Computed values

Q: What does PBEsol on HSE06+D3(BJ) geometries give for the mean line of the regular W atoms inside the monolayer WSe2 in a stack of h-BN on monolayer WSe2 (remark: one small model of the interface)?
A: The standard deviation over atoms of the initial-state W 4f shift is 0.01 eV.

Q: What does r2SCAN give for an O vacancy with added 2 F near the interface of amorphous Al2O3 on amorphous InGaZn4O7 (5.2 Å into the amorphous Al2O3 from interface 1) (remark: one site in one model; a nearby site is lower; a lower state of another sort isn't counted; includes a wider rearrangement of the stack; a lower structure may be missing; not checked against measurements)?
A: The binding energy (positive if bound) relative to 2 free F atoms (Fermi level at the VBM of amorphous InGaZn4O7) is 6.29 eV, the binding energy (positive if bound) relative to 2 free F atoms (Fermi level at mid-gap of amorphous InGaZn4O7) is 7.61 eV and the binding energy (positive if bound) relative to 2 free F atoms (Fermi level at the CBM of amorphous InGaZn4O7) is 8.93 eV.

Task: estimate the optB88-vdW//rev-vdW-DF2 result for the dissociation of adsorbed BHF into adsorbed BF and H on Mo(321) (remark: the same calculation in rev-vdW-DF2 missed its lab check).
Answer: activation barrier from the adsorbed reactant 0.15 eV

Task: estimate the PBE0-D3(BJ)/SMD//B3LYP-D4 with no outer waters result for the aqueous conversion of [In(C2H3N3)(H2O)5]³⁺ (octahedral, singlet, ligand bound by 1 ring N, protonated at ring N) to [In(C2H3N3)(H2O)6]³⁺ (pentagonal bipyramidal, singlet, ligand bound by 1 ring N, protonated at ring N) (balanced by liquid water; ligand, in any protonation state: 1,2,4-triazole) (remark: not checked against measurements).
Answer: standard Gibbs energy change at 25 °C 14.9 kJ/mol

Task: estimate the PBEsol result for Ru_3/h-BN monolayer (lowest form found, unreacted with the surface) (remark: the same calculation in r2SCAN+rVV10 missed its lab check).
Answer: binding energy per atom against isolated adatoms (positive if bound) 1.85 eV, energy to detach one atom as an isolated adatom 3.09 eV, energy per atom relative to the bulk metal 4.30 eV and binding energy per atom against free atoms (positive if bound) 3.46 eV

Q: What does r2SCAN+rVV10 give for a 5-atom Ti cluster on the bare, p(2×2)-reconstructed Si(100) surface with buckled dimers (unreacted with the surface) (remark: this method missed its lab check; an atom lies within the surface; a larger cell may hold a lower, longer shape; rests on an intact structure that is metastable against reacting with the surface; the flat form isn't level)?
A: The energy of the heaped or upright form less the flat-lying form is 0.87 eV.

Task: estimate the PBEsol result for polar o-ZrO2 co-doped on the cation sublattice with Y (6.25%) and Ta (6.25%) ((001) film at 0% biaxial strain, one quasi-random Zr28Y2Ta2O64 cell, uniform polarization reversal with the polar and spacer layers swapping roles) (remark: not checked against measurements).
Answer: switching barrier 35.9 meV per formula unit, energy of the reversed state relative to the start, with the dopants left in place -1.8 meV per formula unit and spontaneous polarization (half the charge switched along c) 53.8 μC/cm²

Task: estimate the r2SCAN with HSE06 band edges result for interstitial Al in 4H-SiC (space group P63mc) (remark: a lower state may be missing; an unsure finite-size correction; the host's gap may be too narrow).
Answer: transition level above valence band (+3/+1) 2.37 eV and transition level below conduction band (+3/+1) 0.77 eV

Q: What does r2SCAN+rVV10//rev-vdW-DF2 give for adsorbed BH2OC(CF3)(CHC(CF3)(O)) on Cu(111) (remark: the same calculation in rev-vdW-DF2 missed its lab check; some starts fell apart, so it may be short-lived)?
A: The adsorption energy (negative if bound) is -0.96 eV and the formation energy (against BH3(g), H2O(g), CH4(g), HF(g) and H2(g)) is 8.03 eV.

Task: estimate the r2SCAN result for S_Al at the Σ3 (112)[1-10] STGB in CsCl-type NiAl (one solute atom per 0.80 nm²) (remark: not checked against measurements).
Answer: segregation energy from a substitutional site in bulk NiAl (negative if bound) (most stable site) -0.82 eV

Task: estimate the rev-vdW-DF2 result for layer of Cl adatoms on the Al-terminated (100) surface of RuAl (1.07 nm² cell).
Answer: work function (7.4 per nm²) 6.15 eV, mean Bader charge per adsorbate (7.4 per nm²) -0.80 e, work function (9.3 per nm²) 6.25 eV, mean Bader charge per adsorbate (9.3 per nm²) -0.79 e, work function (10.2 per nm²) 6.14 eV and mean Bader charge per adsorbate (10.2 per nm²) -0.79 e

Task: estimate the PBEsol result for Pd5TlAs (space group #123) (r2SCAN structure).
Answer: ballistic conductance per area (across the (001) plane) 0.259 ×10¹⁵ S/m², ballistic conductance per area (across the (100) plane) 0.186 ×10¹⁵ S/m², ballistic conductance per area (across the (110) plane) 0.201 ×10¹⁵ S/m², ballistic conductance per area (across the (101) plane) 0.209 ×10¹⁵ S/m² and ballistic conductance per area (across the (111) plane) 0.208 ×10¹⁵ S/m²